[HSE06-D3(BJ)//r²SCAN+rVV10] α-cristobalite SiO2(101) at a single-silanol coverage of 4.9 groups/nm², etch step (*NH)SiF(CH3)2 + HCl(g) → *NH2 + SiClF(CH3)2(g) (HCl breaking the last Si-N back bond), 1.63 nm² cell: computed thin-slab energy gap before the reaction step, taking surface states into account = 6.88 eV, position of the slab's highest filled level prior to reaction, with the vacuum level set to zero = -7.91 eV, LUMO level of the slab before the etch step (E_vac = 0) = -1.03 eV, computed electronic gap of the thin product slab (surface states included, no gas-phase products present) = 6.97 eV, vacuum-referenced energy of the slab's highest occupied state after reaction and desorption of any volatile product = -8.26 eV, lowest unoccupied energy level of the slab relative to vacuum after the reaction step and removal of any gaseous product = -1.28 eV